Simulation summary

FeCu (P4/mmm, no. 123) was studied in PBEsol, where its near-Fermi-level density of states (DOS, window half-width ≈ 0.2 eV) equals 1.011 states/eV per atom, its mean Fermi velocity ⟨vF⟩ equals 3.461 10⁵ m/s, its DOS spin polarization near EF equals -57.99 %, its isotropic shear modulus μ (Hill approximation) equals 62.07 GPa, its Hill Young's modulus EH equals 166.0 GPa and its elastic modulus C11 equals 285.2 GPa.